First-principles data

Q: What does BEEF-vdW give for P substituting for Ti (P_Ti) in Ti2CaO4 in Cmcm (25% P)?
A: The density of states N(E) averaged over approximately EF ± 0.4 eV is 0.280 states/eV per atom.

Task: estimate the TM result for PtNi2Cu5 in Pbam.
Answer: density of states N(E) averaged over approximately EF ± 0.4 eV 0.807 states/eV per atom

Task: estimate the r2SCAN meta-GGA result for a neutral Zr monovacancy (V_Zr) in IrTa3Zr2 in P63/mmc (36-atom cell) (remark: doubtful: the average over energy may be far from the value at the Fermi level itself, and can even change the other way).
Answer: density of states N(E) averaged over approximately EF ± 0.4 eV 0.800 states/eV per atom

Task: estimate the GGA-PBEsol result for W3Ta3B4 in C2.
Answer: density of states N(E) averaged over approximately EF ± 0.4 eV 0.326 states/eV per atom

Task: estimate the vdW-DF-cx result for a neutral Nb monovacancy (V_Nb) in Al4Ni2Ru3Nb in Amm2 (40-atom cell).
Answer: density of states N(E) averaged over approximately EF ± 0.4 eV 0.344 states/eV per atom

Task: estimate the DFT-LDA result for Cl substituting for S (Cl_S) (site 2 of 5) in W2Nb2S5Te3 in Cm (1 in 10) (remark: doubtful: the cells may differ in a second way, such as a distortion that only some of them made, so their differences needn't come from the stated change).
Answer: density of states N(E) averaged over approximately EF ± 0.4 eV 0.374 states/eV per atom

Task: estimate the MS-PBEl result for Ag substituting for Pt (Ag_Pt) in diplatinum silicide (Pt2Si) in I4/mmm (1 in 16).
Answer: density of states N(E) averaged over approximately EF ± 0.4 eV 0.273 states/eV per atom

Task: estimate the HSE06 hybrid DFT result for Ta5HfC6 in P-3m1.
Answer: density of states N(E) averaged over approximately EF ± 0.4 eV 0.251 states/eV per atom

Q: What does MS-PBEl give for neutral Mg on the Sb site (Mg_Sb) (4-fold site) in Ir4MgSr2Sb3 in P-4m2 (30-atom cell)?
A: The density of states N(E) averaged over approximately EF ± 0.4 eV is 0.484 states/eV per atom.

Task: estimate the GGA-PBEsol result for a neutral Hf monovacancy (V_Hf) (14-fold site) in InRh4Hf3 in R-3m (32-atom cell).
Answer: density of states N(E) averaged over approximately EF ± 0.4 eV 0.662 states/eV per atom

Task: estimate the rev-vdW-DF2 result for AlRhHf in Pnma.
Answer: density of states N(E) averaged over approximately EF ± 0.4 eV 0.484 states/eV per atom

Q: What does GGA-PBEsol give for Sc substituting for Ba (Sc_Ba) in trigonal barium disilicide (16.7% Sc)?
A: The density of states N(E) averaged over approximately EF ± 0.4 eV is 0.337 states/eV per atom.